First-principles data

r2SCAN-D4//rev-vdW-DF2 gives solid Al(C3H9As)Cl3 (C3H9As has SMILES C[As](C)C) (molecular crystal, SG P21/m, 2 f.u./primitive cell, hypothetical packing modeled on the Ga analog) (remark: the same calculation in rev-vdW-DF2 missed its lab check on differences between like compounds) a static energy of sublimation ΔE_sub, phonons and molecular vibrations excluded of 98.5 kJ mol⁻¹, a heat of sublimation at 298 K of 93.2 kJ mol⁻¹ and a D4 contribution to ΔE_sub (static) of 44.5 kJ mol⁻¹.
optB88-vdW//rev-vdW-DF2 predicts that adsorbed Si3H8 on Si-terminated TaSi2(10-12) (remark: the same calculation in rev-vdW-DF2 missed its lab check on binding energies; some starts fell apart, so it may be short-lived) has a harmonic-oscillator adsorption free energy at 10 Pa, 200 °C of 0.36 eV, a harmonic-oscillator adsorption free energy at 10 Pa, 300 °C of 0.65 eV and a harmonic-oscillator adsorption free energy at 10 Pa, 400 °C of 0.93 eV.
rev-vdW-DF2 predicts that MoCp2 adsorbed on Mo(110) (remark: this method missed its lab check) has a reaction energy of formation from solid molybdenum, gaseous CH4 and gaseous H2 of 8.26 eV.
one-shot HSE06 on r2SCAN+rVV10 orbitals and geometries predicts that a free-standing (110) film of 7 cation layers cut from polar orthorhombic (Pca21) Hf0.5Zr0.5O2 (polar axis c, Hf and Zr in alternate planes, bare) (remark: not checked against measurements; the k-mesh can miss a band edge) has an IE (higher-E_vac face) of 6.30 eV, a lower of the two faces' vacuum levels minus the valence band edge energy of 6.16 eV, an electron affinity χ on the side with the higher vacuum level of 1.51 eV, an electron affinity E_ea of the termination with the lower vacuum energy of 1.37 eV and a calculated E_g (counting any surface states) of 4.79 eV.